First-principles data

## hafnium mononitride [Fm3̄m], I bound to the Hf vacancy
PBEsol on rescaled r2SCAN geometries results
remark: not checked against measurements; the lowest interstitial has a host atom off its site, which may take a high barrier to reach; the small cell strains the interstitial, raising its energy
log10 of the vacancy concentration per host atom required to trap 50% of the I at 100 °C: -95.6
log10 of the vacancy concentration per host atom required to trap 50% of the I at 400 °C: -52.8
log10 of the vacancy concentration per host atom required to trap 50% of the I at 800 °C: -33.0

## trinickel aluminide [Pm3̄m], I bound to the Al vacancy
r2SCAN+rVV10 on rescaled r2SCAN geometries results
remark: not checked against measurements; run without spin, though r2SCAN would give the crystal moments; the lowest interstitial has a host atom off its site, which may take a high barrier to reach; in the undisturbed crystal it would dissolve less, bind to vacancies much more strongly and perhaps move faster; the small cell strains the interstitial, raising its energy
log10 of the vacancy concentration per host atom required to trap 50% of the I at 100 °C: -89.6
log10 of the vacancy concentration per host atom required to trap 50% of the I at 400 °C: -49.1
log10 of the vacancy concentration per host atom required to trap 50% of the I at 800 °C: -30.3

## cobalt monosilicide [P2₁3], I bound to the Co vacancy
RPBE on rescaled r2SCAN geometries results
remark: not checked against measurements; the small cell strains the interstitial, raising its energy
log10 of the vacancy concentration per host atom required to trap 50% of the I at 100 °C: -43.8
log10 of the vacancy concentration per host atom required to trap 50% of the I at 400 °C: -24.1
log10 of the vacancy concentration per host atom required to trap 50% of the I at 800 °C: -15.0